Relaxed structures from a DFT study of Mn on Si's site at the Frank partial of interstitial type in Si (Fd-3m)

They can include metastable forms and reference structures, such as a clean host or a free molecule. Learned potentials proposed many of the starting structures, and made any amorphous part.

The defect in the dipole's cell (MnSi623, net moment 3 μB), relaxed in r2SCAN:
624
Lattice="20.0514 -20.3168 -0.0005 20.2121 20.3168 -0.0013 0 0 15.3992" pbc="T T T"
Si 25.357 -12.395 0.02
Si 18.643 -9.765 0.016
Si 20.89 -9.021 0.039
Si 14.139 -6.758 0.039
Si 25.566 6.798 0.033
Si 18.799 9.021 0.04
Si 25.582 9.19 -0.002
Si 21.047 9.771 0.017
Si 14.334 12.401 0.022
Si 25.371 -10.052 0.06
Si 27.657 -9.525 0.106
Si 27.651 -7.143 0.124
Si 20.91 -6.674 0.081
Si 29.916 -6.564 0.137
Si 23.184 -5.997 0.104
Si 16.372 -5.893 0.066
Si 23.219 -3.63 0.146
Si 16.384 -3.514 0.119
Si 11.799 -2.809 0.119
Si 18.661 -2.737 0.131
Si 21.041 2.748 0.132
Mn 28.067 2.707 0.118
Si 23.322 3.529 0.123
Si 16.454 3.604 0.143
Si 23.335 5.911 0.066
Si 16.497 5.98 0.102
Si 9.778 6.56 0.133
Si 18.776 6.669 0.08
Si 12.042 7.142 0.121
Si 12.038 9.523 0.106
Si 14.322 10.057 0.061
Si 29.929 -4.169 0.185
Si 25.495 -2.943 0.178
Si 18.711 -0.365 0.196
Si 20.987 0.375 0.199
Si 14.167 2.895 0.169
Si 9.758 4.164 0.177
Si 25.49 -0.552 0.308
Si 14.175 0.474 0.281
Si 11.914 -0.293 0.425
Si 27.714 0.193 0.525
Si 8.298 -1.336 1.47
Si 31.348 1.365 1.462
Si 6.01 -1.134 1.594
Si 33.643 1.157 1.593
Si 19.741 -19.147 1.747
Si 35.829 -1.938 1.735
Si 33.716 -1.107 1.651
Si 5.951 1.127 1.652
Si 3.841 1.956 1.736
Si 37.806 1.979 1.728
Si 22.084 18.35 1.729
Si 19.936 19.158 1.746
Si 17.558 -15.996 1.83
Si 6.384 -4.763 1.837
Si 8.503 -3.631 1.837
Si 31.126 3.675 1.775
Si 33.279 4.786 1.815
Si 22.128 16.008 1.832
Si 24.117 -16.062 1.867
Si 19.753 -15.206 1.851
Si 26.442 -13.253 1.945
Si 13.081 -13.203 1.858
Si 19.752 -12.875 1.894
Si 15.265 -12.231 1.882
Si 21.987 -12.149 1.918
Si 15.272 -9.872 1.921
Si 10.811 -9.565 1.885
Si 17.5 -9.02 1.945
Si 10.855 -7.188 1.884
Si 33.324 -4.73 1.899
Si 35.618 -4.24 1.868
Si 6.362 4.739 1.897
Si 26.739 6.027 1.937
Si 28.849 7.224 1.872
Si 22.197 9.03 1.944
Si 28.887 9.602 1.884
Si 24.423 9.892 1.92
Si 17.704 12.155 1.919
Si 24.431 12.249 1.884
Si 19.938 12.884 1.896
Si 26.613 13.228 1.862
Si 13.249 13.26 1.947
Si 19.933 15.216 1.852
Si 28.74 -10.443 2.034
Si 22.006 -9.815 1.961
Si 24.282 -9.192 1.988
Si 31 -7.498 2.046
Si 24.3 -6.831 2.026
Si 17.515 -6.658 1.988
Si 12.978 -6.027 1.968
Si 19.776 -5.887 2.01
Si 12.966 -3.591 2.034
Si 26.712 3.576 2.028
Si 19.919 5.892 2.008
Si 13.11 6.207 2.05
Si 22.182 6.668 1.986
Si 15.39 6.827 2.024
Si 8.695 7.495 2.043
Si 15.41 9.191 1.987
Si 17.685 9.819 1.961
Si 10.956 10.441 2.035
Si 26.581 -6.219 2.056
Si 26.613 -3.818 2.095
Si 19.806 -3.524 2.054
Si 22.092 -2.799 2.074
Si 15.227 -2.735 2.051
Si 22.111 -0.422 2.136
Si 17.57 0.422 2.128
Si 24.462 2.72 2.051
Si 17.598 2.798 2.071
Si 10.793 3.157 2.137
Si 19.887 3.528 2.052
Si 13.072 3.8 2.085
Si 28.899 -3.203 2.168
Si 15.304 -0.34 2.179
Si 24.376 0.321 2.187
Si 10.877 0.719 2.425
Si 28.799 -0.797 2.458
Si 8.825 -0.067 3.332
Si 30.84 0.077 3.324
Si 5.033 -1.924 3.541
Si 34.636 1.941 3.536
Si 32.521 -1.582 3.573
Si 2.877 -1.158 3.644
Si 36.793 1.172 3.64
Si 7.152 1.597 3.572
Si 20.754 -18.344 3.676
Si 36.834 -1.141 3.658
Si 2.841 1.155 3.66
Si 34.491 4.233 3.733
Si 18.921 18.355 3.675
Si 20.83 -16.002 3.77
Si 23.047 -15.265 3.794
Si 16.453 -15.228 3.755
Si 23.078 -12.952 3.84
Si 16.43 -12.907 3.803
Si 18.643 -12.101 3.823
Si 11.955 -10.228 3.811
Si 14.116 -9.163 3.849
Si 9.707 -6.535 3.799
Si 5.179 -4.213 3.753
Si 9.726 -4.146 3.786
Si 32.241 -3.872 3.821
Si 7.446 3.881 3.819
Si 29.958 4.168 3.764
Si 29.987 6.561 3.79
Si 32.122 7.724 3.787
Si 25.587 9.173 3.84
Si 27.741 10.255 3.81
Si 21.05 12.111 3.824
Si 27.784 12.62 3.791
Si 23.262 12.921 3.804
Si 16.613 12.96 3.841
Si 23.224 15.243 3.763
Si 16.639 15.275 3.795
Si 18.855 16.013 3.772
Si 25.357 -12.396 3.871
Si 25.371 -10.054 3.911
Si 18.647 -9.76 3.866
Si 20.896 -9.013 3.889
Si 14.132 -6.771 3.89
Si 20.919 -6.663 3.931
Si 16.366 -5.899 3.917
Si 23.337 5.903 3.909
Si 18.777 6.669 3.93
Si 25.576 6.771 3.873
Si 18.799 9.02 3.889
Si 21.047 9.77 3.866
Si 14.322 10.056 3.911
Si 14.334 12.4 3.872
Si 27.656 -9.527 3.957
Si 27.653 -7.147 3.977
Si 29.921 -6.578 3.996
Si 23.198 -5.977 3.954
Si 29.936 -4.19 4.05
Si 23.239 -3.601 3.996
Si 16.379 -3.519 3.97
Si 25.525 -2.897 4.026
Si 11.799 -2.81 3.969
Si 18.656 -2.741 3.983
Si 18.704 -0.369 4.048
Si 21.035 2.744 3.982
Si 27.901 2.8 3.959
Si 14.167 2.895 4.02
Si 23.316 3.521 3.974
Si 16.454 3.604 3.993
Si 9.759 4.164 4.027
Si 16.497 5.98 3.952
Si 9.778 6.56 3.983
Si 12.043 7.141 3.972
Si 12.039 9.523 3.957
Si 25.514 -0.475 4.141
Si 20.978 0.371 4.051
Si 14.174 0.474 4.131
Si 11.914 -0.294 4.275
Si 27.78 0.275 4.289
Si 8.298 -1.336 5.319
Si 31.374 1.346 5.316
Si 6.01 -1.134 5.444
Si 33.664 1.149 5.442
Si 33.728 -1.113 5.5
Si 5.951 1.127 5.502
Si 19.739 -19.147 5.595
Si 35.838 -1.944 5.585
Si 3.84 1.955 5.586
Si 37.803 1.979 5.575
Si 22.082 18.351 5.577
Si 19.934 19.159 5.595
Si 24.118 -16.062 5.716
Si 17.553 -15.995 5.674
Si 19.75 -15.205 5.697
Si 13.079 -13.207 5.707
Si 19.754 -12.874 5.743
Si 15.263 -12.231 5.731
Si 10.809 -9.571 5.735
Si 10.855 -7.192 5.733
Si 6.383 -4.764 5.687
Si 33.327 -4.73 5.748
Si 35.622 -4.245 5.719
Si 8.502 -3.631 5.687
Si 31.183 3.647 5.666
Si 6.363 4.738 5.747
Si 33.301 4.783 5.675
Si 28.842 7.214 5.727
Si 28.887 9.594 5.732
Si 24.432 12.242 5.729
Si 19.938 12.883 5.745
Si 26.612 13.227 5.711
Si 19.933 15.215 5.701
Si 22.126 16.009 5.681
Si 26.443 -13.254 5.795
Si 21.988 -12.146 5.767
Si 15.272 -9.874 5.771
Si 22.01 -9.811 5.811
Si 24.285 -9.185 5.837
Si 17.501 -9.019 5.794
Si 17.517 -6.657 5.838
Si 12.976 -6.03 5.818
Si 26.725 6.039 5.809
Si 22.185 6.664 5.834
Si 22.198 9.027 5.792
Si 15.41 9.191 5.838
Si 17.685 9.819 5.811
Si 24.427 9.881 5.765
Si 17.704 12.155 5.768
Si 13.25 13.26 5.797
Si 28.741 -10.444 5.885
Si 31.002 -7.503 5.903
Si 24.306 -6.822 5.875
Si 26.586 -6.206 5.903
Si 19.779 -5.884 5.859
Si 26.621 -3.799 5.942
Si 12.965 -3.593 5.884
Si 19.81 -3.52 5.903
Si 22.098 -2.791 5.924
Si 15.226 -2.736 5.901
Si 24.47 2.741 5.907
Si 17.597 2.797 5.922
Si 19.887 3.528 5.905
Si 26.728 3.599 5.883
Si 13.073 3.8 5.936
Si 19.921 5.891 5.857
Si 13.11 6.207 5.9
Si 15.39 6.827 5.874
Si 8.695 7.494 5.894
Si 10.957 10.437 5.889
Si 28.899 -3.159 5.999
Si 22.122 -0.415 5.983
Si 15.302 -0.34 6.03
Si 24.389 0.344 6.038
Si 17.568 0.421 5.98
Si 10.794 3.157 5.987
Si 28.811 -0.72 6.293
Si 10.878 0.719 6.275
Si 8.825 -0.067 7.182
Si 30.861 0.081 7.188
Si 5.031 -1.923 7.39
Si 32.533 -1.584 7.424
Si 7.151 1.597 7.422
Si 34.644 1.939 7.39
Si 20.752 -18.344 7.525
Si 2.875 -1.158 7.493
Si 36.837 -1.143 7.51
Si 2.839 1.155 7.51
Si 36.799 1.171 7.491
Si 18.923 18.354 7.526
Si 20.83 -16.002 7.616
Si 23.047 -15.264 7.642
Si 16.465 -15.228 7.607
Si 9.706 -6.536 7.647
Si 5.178 -4.211 7.601
Si 9.726 -4.146 7.635
Si 29.968 4.167 7.62
Si 34.509 4.231 7.589
Si 29.99 6.56 7.641
Si 32.124 7.723 7.636
Si 27.784 12.618 7.639
Si 23.262 12.92 7.649
Si 23.224 15.243 7.609
Si 16.641 15.273 7.647
Si 18.857 16.012 7.622
Si 23.079 -12.95 7.689
Si 16.432 -12.906 7.65
Si 25.359 -12.394 7.72
Si 18.644 -12.099 7.671
Si 11.956 -10.229 7.66
Si 18.65 -9.759 7.715
Si 14.116 -9.163 7.698
Si 20.898 -9.011 7.738
Si 14.133 -6.771 7.739
Si 32.244 -3.871 7.671
Si 7.445 3.881 7.669
Si 25.568 6.784 7.733
Si 18.8 9.019 7.739
Si 25.583 9.179 7.696
Si 21.049 9.767 7.715
Si 27.741 10.254 7.658
Si 21.05 12.109 7.672
Si 14.335 12.401 7.723
Si 16.614 12.959 7.692
Si 25.373 -10.051 7.76
Si 27.658 -9.522 7.806
Si 27.654 -7.139 7.825
Si 20.922 -6.66 7.78
Si 29.918 -6.558 7.839
Si 23.201 -5.972 7.803
Si 16.368 -5.898 7.766
Si 23.243 -3.596 7.846
Si 16.381 -3.518 7.819
Si 11.798 -2.81 7.819
Si 18.659 -2.739 7.832
Si 21.041 2.748 7.835
Si 27.902 2.821 7.826
Si 23.32 3.529 7.827
Si 16.457 3.604 7.845
Si 23.334 5.909 7.766
Si 16.499 5.98 7.802
Si 9.778 6.559 7.833
Si 18.779 6.668 7.78
Si 12.043 7.14 7.823
Si 12.04 9.52 7.808
Si 14.322 10.057 7.761
Si 29.934 -4.16 7.89
Si 25.529 -2.888 7.877
Si 18.71 -0.367 7.897
Si 20.986 0.375 7.9
Si 14.169 2.895 7.871
Si 9.758 4.163 7.877
Si 25.519 -0.465 7.992
Si 14.174 0.474 7.982
Si 11.913 -0.294 8.126
Si 27.779 0.301 8.143
Si 8.297 -1.335 9.168
Si 31.383 1.354 9.175
Si 6.009 -1.134 9.293
Si 33.671 1.15 9.296
Si 19.74 -19.148 9.446
Si 35.839 -1.944 9.437
Si 33.729 -1.112 9.355
Si 5.95 1.127 9.351
Si 3.839 1.955 9.435
Si 37.805 1.978 9.428
Si 22.083 18.349 9.428
Si 19.936 19.157 9.446
Si 17.566 -15.996 9.523
Si 19.758 -15.204 9.546
Si 6.382 -4.76 9.534
Si 8.501 -3.63 9.535
Si 31.196 3.656 9.519
Si 33.312 4.788 9.524
Si 22.128 16.007 9.53
Si 24.116 -16.062 9.566
Si 26.443 -13.253 9.644
Si 13.085 -13.203 9.555
Si 19.757 -12.872 9.591
Si 15.267 -12.228 9.579
Si 21.99 -12.145 9.616
Si 15.275 -9.871 9.619
Si 10.81 -9.568 9.583
Si 17.503 -9.017 9.643
Si 10.856 -7.189 9.582
Si 33.326 -4.729 9.6
Si 35.621 -4.245 9.569
Si 6.361 4.739 9.596
Si 28.845 7.22 9.576
Si 22.197 9.03 9.644
Si 28.889 9.6 9.581
Si 24.42 9.896 9.612
Si 17.705 12.154 9.619
Si 24.429 12.253 9.578
Si 19.939 12.883 9.594
Si 26.61 13.232 9.556
Si 13.25 13.261 9.647
Si 19.934 15.214 9.551
Si 28.741 -10.443 9.733
Si 22.011 -9.81 9.66
Si 24.286 -9.183 9.687
Si 30.999 -7.495 9.747
Si 24.308 -6.82 9.725
Si 17.519 -6.655 9.687
Si 12.977 -6.028 9.667
Si 19.781 -5.882 9.708
Si 12.966 -3.592 9.733
Si 26.737 3.614 9.748
Si 19.921 5.892 9.709
Si 26.726 6.052 9.665
Si 22.184 6.666 9.689
Si 15.39 6.827 9.723
Si 8.695 7.495 9.742
Si 15.411 9.191 9.687
Si 17.686 9.819 9.661
Si 10.955 10.442 9.735
Si 26.588 -6.202 9.753
Si 26.623 -3.793 9.792
Si 19.813 -3.518 9.752
Si 22.101 -2.788 9.774
Si 15.227 -2.735 9.75
Si 22.127 -0.411 9.833
Si 17.573 0.422 9.83
Si 24.48 2.747 9.762
Si 17.604 2.798 9.774
Si 10.793 3.157 9.836
Si 19.896 3.529 9.759
Si 13.072 3.8 9.785
Si 13.11 6.206 9.75
Si 28.9 -3.147 9.85
Si 15.305 -0.339 9.879
Si 24.393 0.35 9.891
Si 10.877 0.719 10.125
Si 28.808 -0.706 10.151
Si 8.824 -0.067 11.032
Si 30.858 0.094 11.046
Si 5.032 -1.924 11.241
Si 34.644 1.941 11.246
Si 32.526 -1.579 11.275
Si 2.876 -1.159 11.343
Si 36.799 1.17 11.343
Si 7.151 1.597 11.271
Si 20.753 -18.344 11.376
Si 36.836 -1.143 11.361
Si 2.84 1.154 11.36
Si 34.525 4.234 11.432
Si 18.923 18.354 11.377
Si 20.829 -16.002 11.47
Si 23.046 -15.264 11.494
Si 16.478 -15.225 11.453
Si 23.078 -12.951 11.539
Si 16.437 -12.903 11.498
Si 18.648 -12.097 11.52
Si 11.959 -10.222 11.508
Si 14.12 -9.159 11.546
Si 9.707 -6.53 11.495
Si 5.18 -4.213 11.452
Si 9.726 -4.142 11.483
Si 32.241 -3.868 11.521
Si 7.445 3.881 11.518
Si 29.984 4.18 11.468
Si 29.997 6.573 11.491
Si 32.13 7.732 11.482
Si 25.579 9.201 11.54
Si 27.738 10.27 11.5
Si 21.05 12.112 11.523
Si 27.782 12.63 11.485
Si 23.262 12.922 11.503
Si 16.613 12.959 11.541
Si 23.224 15.243 11.462
Si 16.64 15.274 11.497
Si 18.857 16.011 11.472
Si 25.358 -12.395 11.569
Si 25.372 -10.052 11.609
Si 18.651 -9.757 11.564
Si 20.899 -9.01 11.587
Si 14.135 -6.767 11.588
Si 20.922 -6.659 11.63
Si 16.369 -5.896 11.615
Si 23.339 5.913 11.62
Si 18.777 6.669 11.63
Si 25.563 6.814 11.574
Si 18.799 9.021 11.589
Si 21.048 9.77 11.566
Si 14.322 10.057 11.61
Si 14.334 12.401 11.572
Si 27.657 -9.523 11.654
Si 27.653 -7.142 11.673
Si 29.917 -6.56 11.686
Si 23.201 -5.972 11.653
Si 29.93 -4.163 11.738
Si 23.244 -3.596 11.696
Si 16.382 -3.516 11.668
Si 25.529 -2.888 11.728
Si 11.799 -2.808 11.667
Si 18.661 -2.737 11.681
Si 18.714 -0.365 11.747
Si 21.056 2.749 11.692
Si 27.919 2.837 11.697
Si 14.168 2.895 11.719
Si 23.346 3.53 11.691
Si 16.455 3.605 11.693
Si 9.758 4.164 11.726
Si 16.497 5.98 11.652
Si 9.778 6.56 11.683
Si 12.042 7.142 11.671
Si 12.038 9.523 11.655
Si 25.518 -0.464 11.846
Si 20.992 0.377 11.753
Si 14.175 0.474 11.831
Si 11.914 -0.293 11.974
Si 27.774 0.305 12.01
Si 8.297 -1.336 13.019
Si 31.37 1.37 13.038
Si 6.01 -1.134 13.144
Si 33.659 1.154 13.15
Si 33.722 -1.108 13.206
Si 5.951 1.127 13.202
Si 19.74 -19.147 13.297
Si 35.833 -1.942 13.287
Si 3.84 1.955 13.285
Si 37.804 1.979 13.279
Si 22.083 18.35 13.278
Si 19.936 19.158 13.297
Si 24.117 -16.062 13.416
Si 17.558 -15.996 13.379
Si 19.753 -15.205 13.4
Si 13.095 -13.194 13.4
Si 19.753 -12.874 13.443
Si 15.275 -12.224 13.426
Si 10.814 -9.554 13.43
Si 10.856 -7.18 13.43
Si 6.384 -4.763 13.386
Si 33.325 -4.728 13.449
Si 35.62 -4.243 13.418
Si 8.503 -3.631 13.386
Si 31.218 3.685 13.366
Si 6.361 4.739 13.446
Si 33.335 4.798 13.363
Si 28.851 7.26 13.417
Si 28.888 9.628 13.423
Si 24.43 12.251 13.432
Si 19.938 12.884 13.445
Si 26.613 13.229 13.41
Si 19.934 15.215 13.402
Si 22.128 16.008 13.382
Si 26.442 -13.253 13.494
Si 21.988 -12.148 13.466
Si 15.277 -9.867 13.468
Si 22.008 -9.813 13.51
Si 24.284 -9.188 13.536
Si 17.505 -9.015 13.492
Si 17.519 -6.654 13.536
Si 12.979 -6.023 13.516
Si 26.73 6.103 13.5
Si 22.182 6.669 13.538
Si 22.197 9.032 13.494
Si 15.41 9.191 13.537
Si 17.685 9.82 13.511
Si 24.423 9.894 13.469
Si 17.704 12.155 13.469
Si 13.249 13.261 13.496
Si 28.74 -10.442 13.583
Si 30.999 -7.496 13.595
Si 24.303 -6.826 13.574
Si 26.584 -6.211 13.601
Si 19.781 -5.882 13.557
Si 26.618 -3.806 13.641
Si 12.967 -3.589 13.583
Si 19.813 -3.517 13.601
Si 22.101 -2.79 13.624
Si 15.228 -2.733 13.6
Si 17.599 2.798 13.62
Si 24.525 2.751 13.635
Si 19.889 3.529 13.603
Si 26.785 3.702 13.609
Si 13.072 3.801 13.634
Si 19.92 5.893 13.558
Si 13.11 6.207 13.599
Si 15.39 6.827 13.573
Si 8.695 7.495 13.592
Si 10.955 10.442 13.584
Si 28.896 -3.156 13.695
Si 22.137 -0.409 13.685
Si 15.305 -0.339 13.728
Si 17.572 0.422 13.677
Si 10.793 3.157 13.686
Si 24.41 0.343 13.757
Si 28.768 -0.721 14.03
Si 10.877 0.719 13.974
Si 8.825 -0.067 14.882
Si 30.828 0.082 14.886
Si 5.033 -1.924 15.091
Si 32.515 -1.581 15.123
Si 7.152 1.597 15.121
Si 34.64 1.941 15.095
Si 20.754 -18.344 15.226
Si 2.877 -1.158 15.193
Si 36.835 -1.141 15.21
Si 2.841 1.155 15.21
Si 36.796 1.172 15.194
Si 29.97 4.34 15.246
Si 18.922 18.355 15.226
Si 20.829 -16.002 15.32
Si 23.046 -15.264 15.344
Si 16.463 -15.229 15.311
Si 9.708 -6.534 15.348
Si 5.18 -4.213 15.302
Si 9.727 -4.145 15.335
Si 34.505 4.233 15.294
Si 30.041 6.665 15.328
Si 32.165 7.778 15.329
Si 27.785 12.623 15.34
Si 23.224 15.243 15.312
Si 16.639 15.276 15.347
Si 18.856 16.012 15.322
Si 23.078 -12.951 15.389
Si 16.429 -12.908 15.352
Si 18.641 -12.104 15.372
Si 11.972 -10.191 15.357
Si 14.129 -9.144 15.397
Si 32.24 -3.87 15.371
Si 7.445 3.881 15.368
Si 27.742 10.259 15.358
Si 21.05 12.112 15.374
Si 23.262 12.922 15.354
Si 16.613 12.961 15.391
